Simulation summary

r2SCAN meta-GGA gives orthorhombic intermetallic SrAgIn4 in Cmcm a resistivity times mean free path along worst axis of 24.3 ×10⁻¹⁶ Ω m².
r2SCAN meta-GGA gives CaCoGe3 in I4mm a resistivity times mean free path along worst axis of 22.7 ×10⁻¹⁶ Ω m².